Computed values

compound & symmetry & system & functional & remark & result \\
\hline
Al3PAs2 & I-4m2 & +2% biaxial strain in the (001) plane & GFN1-xTB (tight binding) & - & average volume per atom 22 Å³/atom \\
Cd5S3SeTe & Imm2 & - & hybrid DFT (HSE06) & - & frequency of the lowest Γ-point optical mode (negative values denote imaginary frequencies) 32.69 cm^-1 \\
Lu2PdAg & P4/mmm & +1.5% uniaxial strain along [110] & DFT (r2SCAN) & - & average Poisson strain -0.464 % \\
CuAlCl$_{4}$ & No. 5 & - & DFT (PBEsol) & doubtful: it relaxed to a cell whose proportions differ from the given one's by over 8% & low-frequency dielectric constant 4 \\
Na2LiInBr2Cl4 & P1 & - & r²SCAN+D3(BJ)-ATM & - & low-frequency dielectric constant 6 \\
RbSnInBr4Cl2 & C2 & - & DFT (PBEsol) & - & Cl–neighbour distance averaged over the 2 closest atoms 2.683 Å; Br–neighbour distance averaged over the 2 closest atoms 2.823 Å \\
Zr2S2SeTe & P3m1 & - & rev-vdW-DF2 & - & average volume per atom 25 Å³/atom \\
YCu$_{3}$P & No. 99 & - & PET-OMat-S (machine-learned potential) & - & arithmetic mean of the Voigt and Reuss shear moduli 51.24 GPa; Hill Young's modulus E$_{H}$ 132.9 GPa; elastic stiffness c11 175.3 GPa; elastic stiffness c12 66.59 GPa; elastic stiffness c13 86.34 GPa; elastic stiffness c33 151.4 GPa \\
SnHfO3 & R3m & - & DFT (PBEsol) & - & elastic stiffness c13 80.25 GPa; elastic stiffness c33 153.9 GPa; elastic stiffness c44 47.50 GPa; ν$_{H}$ 0.316; longitudinal wave velocity of the polycrystalline aggregate 4.989 km s⁻¹; shear sound speed (polycrystalline) 2.589 km s⁻¹ \\
ordered SbN$_{2}$Se$_{1.5}$S$_{0.5}$ & No. 8 & - & rVV10 & - & formation energy per atom -0.1 eV per atom \\
MgCu$_{3}$B & No. 221 & at the lattice parameters of MgNi$_{3}$B & DFT (PBEsol) & - & DOS near E$_{F}$ (about ±0.2 eV) 0.304 states/eV per atom; Drude ħω_p (rms average over x, y and z) 5.238 eV; ⟨ρλ⟩ (orientational average) 12.82 10⁻¹⁶ Ω m² \\
barium yttrium telluride (BaYTe2) & #123 & - & DFT (r2SCAN) & - & DOS near E$_{F}$ (about ±0.2 eV) 0.438 states/eV per atom; avg. Fermi velocity v$_{F}$ 6.239 10⁵ m/s; Drude ħω_p (rms average over x, y and z) 3.733 eV; intraband plasma energy for polarisation parallel to the basal plane 3.767 eV; Drude plasma energy ħω_p along the c axis 3.666 eV; ⟨ρλ⟩ (orientational average) 23.73 10⁻¹⁶ Ω m² \\
PbCl$_{4}$ & No. 15 & under an applied pressure of 1.5 GPa & LDA+SOC & - & frequency of the lowest Γ-point optical mode (negative values denote imaginary frequencies) 36.26 cm^-1 \\
Zn2As3Br & C2/c & - & DFT (LDA) & - & average volume per atom 21 Å³/atom \\
ThK2Br6 & P-31m & under uniaxial strain of +2% in the [11-20] direction & HSEsol & - & computed smallest direct gap 5.636 eV \\
ScTaO$_{4}$ & No. 15 & - & DFT (r2SCAN) & - & frequency of the lowest Γ-point optical mode (negative values denote imaginary frequencies) 105.8 cm^-1; orientation-averaged phonon thermal conductivity at 300 K 4.263 W/mK; average lattice thermal conductivity of the isotopically pure crystal at 300 K 4.264 W/mK \\
CaPd$_{3}$Au$_{2}$ & No. 65 & - & r²SCAN+SOC & - & computed electronic band gap 0.0 eV \\
ZnGa$_{2}$SiN$_{4}$ & No. 121 & at the lattice parameters of ZnIn$_{2}$SiN$_{4}$ & DFT (r2SCAN) & without LO-TO splitting & highest Γ-point phonon frequency 665 cm^-1 \\
Pb$_{3}$SeTe$_{2}$ & No. 164 & - & CHGNet 0.3.0 (machine-learned potential) & without LO-TO splitting & highest Γ-point phonon frequency 97 cm^-1 \\
ordered Sc$_{0.4}$In$_{0.2}$Al$_{0.4}$N & No. 12 & biaxially strained by +2% in the (001) plane & PET-OMat-S (machine-learned potential) & - & average volume per atom 11 Å³/atom \\
Ag$_{2}$AuSn$_{2}$ & No. 156 & under an applied pressure of 3 GPa & DFT (PBEsol) & doubtful: the cells may differ in a second way, such as a distortion that only some of them made, so their differences needn't come from the stated change & DOS near E$_{F}$ (about ±0.2 eV) 0.365 states/eV per atom \\
Cu$_{2}$FeGeSe$_{4}$ & No. 121 & - & DFT (PBEsol) & - & DOS near E$_{F}$ (about ±0.4 eV) 0.400 states/eV per atom; highest Γ-point phonon frequency of the simulation cell 268.6 cm^-1; largest on-site spin moment 2.990 μ_B \\
ordered Al$_{0.5}$Ga$_{0.5}$Se & No. 8 & - & SG4 & - & orientationally averaged effective hole mass (harmonic average) 0.756 m_e \\
ZrAuCu$_{4}$ & No. 216 & biaxially strained by -1.6% in the (111) plane & DFT (r2SCAN) & - & a-axis lattice constant 6.877 Å; mass density 11.08 g/cc; average nearest-neighbor distance 2.550 Å; minimum first-shell distance around Cu 2.401 Å; maximum first-shell Cu–neighbour separation r$_{max}$ 2.463 Å; out-of-plane strain normal to (111) 1.321 % \\
ordered Mg$_{0.4}$Zn$_{0.6}$Se$_{0.8}$Te$_{0.2}$ & No. 160 & - & PET-MAD-S 1.6 (machine-learned potential) & - & bulk modulus B$_{0}$ 50 GPa \\
BaMg$_{2}$Au$_{2}$ & No. 139 & - & DFT (PBEsol) & - & average volume per atom 24 Å³/atom \\
BeZn$_{4}$Se$_{2}$Te$_{3}$ & No. 8 & - & hybrid DFT (HSE06) & - & average volume per atom 25 Å³/atom \\
Ga$_{2}$BN$_{2}$P & No. 44 & - & hybrid DFT (HSE06) & - & computed electronic band gap 2.1 eV \\
NbGa & No. 63 & - & hybrid DFT (HSE06) & doubtful: it includes the strain energy of another functional's geometry & formation energy per atom -0.4 eV per atom \\
PtS$_{6}$F$_{2}$ & No. 12 & at the lattice parameters of NiS$_{6}$F$_{2}$ & r²SCAN+rVV10 & - & frequency of the lowest Γ-point optical mode (negative values denote imaginary frequencies) 68.58 cm^-1 \\
HfPtGa & No. 194 & - & BEEF-vdW & - & DOS near E$_{F}$ (about ±0.2 eV) 0.547 states/eV per atom \\
LaLu$_{3}$Se$_{4}$F$_{4}$ & No. 44 & - & SevenNet-0 (machine-learned potential) & - & average volume per atom 19 Å³/atom \\